Calculated properties

TbDyCl3 (C2/m) by HSE06 (remark: 4f levels left out) -> calculated direct gap E_g^dir 1.36 eV
Rb2CuV2O4(PO4)2 (P21/c) by HSE06 -> calculated direct gap E_g^dir 4.22 eV
Tl2CdMnCl6 (R-3) by HSE06 -> calculated direct gap E_g^dir 3.77 eV, calculated band gap including spin-orbit coupling 3.77 eV
YAlSe3 (Pm) by HSE06 -> calculated direct gap E_g^dir 2.51 eV, calculated band gap including spin-orbit coupling 2.44 eV
Sr3TeSe2 (Immm) by HSE06 -> calculated direct gap E_g^dir 3.11 eV, calculated band gap including spin-orbit coupling 2.49 eV, calculated direct band gap with SOC 2.94 eV
sodium scandium neptunium selenide Na₂Sc₂NpSe₆ (C2/m, #12) by HSE06 -> calculated direct gap E_g^dir 2.41 eV
YBO₃ (P1̄, #2) by HSE06 -> calculated direct gap E_g^dir 7.30 eV, calculated band gap including spin-orbit coupling 7.20 eV
NaLi2PbF8 (P2/m) by HSE06 -> calculated direct gap E_g^dir 3.63 eV, calculated band gap including spin-orbit coupling 3.62 eV
Fr2CaTe2 (Ibam) by r2SCAN+rVV10 -> calculated direct gap E_g^dir 2.66 eV, calculated band gap including spin-orbit coupling 2.27 eV, calculated direct band gap with SOC 2.54 eV
LiGeS₂ (P1̄, #2) by r2SCAN -> calculated direct gap E_g^dir 2.37 eV
Ce₂OS₂ (Pnma, #62) by HSE06 -> calculated direct gap E_g^dir 2.43 eV
C₄H₈B₈N₂ (C2/c, #15) by r2SCAN+rVV10 -> calculated direct gap E_g^dir 4.88 eV